DFT results

- hexagonal GaHfNi(10-10) (space group P-62m), 11.8-Å-thick slab: HSE06 hybrid DFT DOS within ~0.2 eV of E_F 0.383 states/eV per atom